Calculated properties

CrIrAl2 (Fm-3m, no. 225) by DFT (r2SCAN) => electronic density of states near the Fermi level (within about 0.2 eV) 0.339 states/eV per atom, average band velocity magnitude at E_F 3.762 10⁵ m/s, DOS spin polarization near E_F 69.26 %, G_VRH 60.29 GPa, polycrystalline Young's modulus (Hill) 162.7 GPa, elastic stiffness constant C11 196.8 GPa
ordered Hf0.8Ti0.2S2 (P-3m1, no. 164), neutral V_{S} center (site 3 of 5), calculated in a cell of 45 atoms by r²SCAN+D3(BJ) (remark: doubtful) => theoretical widest gap in the density of states around E_F 0.582 eV